{"formula": "SiO2 on (1-100) 4H-SiC", "case": "O vacancy (charge +2; 0.3 Å into the amorphous SiO2 from the interface; nearest its centre are Si at 2.0 Å, Si at 2.7 Å and O at 2.7 Å) in a stack", "xc": "PBEsol on HSE06 geometries", "remark": "atoms' shifts narrowly missed their lab check; one small model of the interface", "defect-induced initial-state Si 2p core-level shift for one atom 2.0 Å from the defect center [eV]": 1.54, "defect-induced initial-state Si 2p core-level shift for one atom 2.7 Å from the defect center [eV]": 1.96, "defect-induced initial-state O 1s core-level shift for one atom 2.7 Å from the defect center [eV]": 1.58, "defect-induced initial-state C 1s core-level shift for one atom 2.7 Å from the defect center [eV]": 1.56, "defect-induced ΔE_B(C 1s) (initial state, averaged over 2 atoms 2.9 Å from the defect center) [eV]": 1.54, "defect-induced initial-state O 1s core-level shift for one atom 3.0 Å from the defect center [eV]": 1.34}
{"formula": "HfO2/SiO2 on Si0.75Ge0.25(001) strained to Si", "case": "Si vacancy with added H (charge -1; 2.6 Å into the Si0.75Ge0.25 from the Si0.75Ge0.25/SiO2 interface at the channel's upper face; nearest its centre are H at 0.6 Å, Si at 2.0 Å and Si at 2.2 Å) in a stack", "xc": "PBEsol on HSE06 geometries", "remark": "atoms' shifts narrowly missed their lab check; one small model of the interface; the alloy is an ordered stand-in", "defect-induced initial-state Si 2p core-level shift for one atom 2.0 Å from the defect center [eV]": -0.45, "initial-state Si 2p BE shift due to the defect for the atom with the lower of 2 distinct values 2.2 Å from its center [eV]": -0.16, "change in Si 2p binding energy on introducing the defect (initial-state model, single atom, higher in value of 2 kinds of site 2.2 Å from the defect centre) [eV]": 0.37, "defect-induced initial-state Si 2p core-level shift for one atom 2.6 Å from the defect center [eV]": -0.63, "defect-induced initial-state Ge 2p core-level shift for one atom 3.5 Å from the defect center [eV]": -0.20, "defect-induced Si 2p XPS binding energy shift in the initial-state approximation for an atom located 3.6 Å from the center of the defect, ranked 3rd of the 3 types there in descending order of value [eV]": -0.28}
{"formula": "Si3N4 on the polar faces of Al0.25Ga0.75N", "case": "Si dangling bond (backed by three N) (charge +1; 4.9 Å into the amorphous Si3N4 from the interface at the N face (000-1) of Al0.25Ga0.75N; nearest its centre are Si at 0.0 Å, N at 1.6 Å and N at 1.6 Å) in a stack", "xc": "PBEsol on HSE06 geometries", "remark": "atoms' shifts narrowly missed their lab check; one small model of the interface", "defect-induced initial-state Si 2p core-level shift for one atom 0.0 Å from the defect center [eV]": 1.69, "initial-state N 1s BE shift due to the defect for the atom with the lower of 2 distinct values 1.6 Å from its center [eV]": 1.08, "change in N 1s binding energy on introducing the defect (initial-state model, single atom, higher in value of 2 kinds of site 1.6 Å from the defect centre) [eV]": 1.20, "defect-induced initial-state N 1s core-level shift for one atom 1.7 Å from the defect center [eV]": 1.16, "defect-induced initial-state Si 2p core-level shift for one atom 2.5 Å from the defect center [eV]": 0.80, "defect-induced initial-state Si 2p core-level shift for one atom 2.7 Å from the defect center [eV]": 0.53}
{"formula": "HfO2/SiO2 on Si(001)", "case": "Si dangling bond (backed by two Si and one O) with P in place of the Si (charge 0; 0.4 Å into the Si from the Si/SiO2 interface at the channel's lower face; nearest its centre are P at 0.0 Å, O at 1.6 Å and Si at 2.3 Å) in a stack", "xc": "PBEsol on HSE06 geometries", "remark": "atoms' shifts narrowly missed their lab check; one small model of the interface", "defect-induced initial-state Si 2p core-level shift for one atom 4.0 Å from the defect center [eV]": 0.05, "initial-state O 1s BE shift due to the defect for the atom with the lower of 2 distinct values 4.1 Å from its center [eV]": -0.04, "change in O 1s binding energy on introducing the defect (initial-state model, single atom, higher in value of 2 kinds of site 4.1 Å from the defect centre) [eV]": 0.03, "defect-induced ΔE_B(O 1s) (initial state, averaged over 2 atoms 4.2 Å from the defect center) [eV]": -0.01, "defect-induced initial-state Si 2p core-level shift for one atom 4.3 Å from the defect center [eV]": 0.03, "defect-induced initial-state O 1s core-level shift for one atom 4.3 Å from the defect center [eV]": 0.01}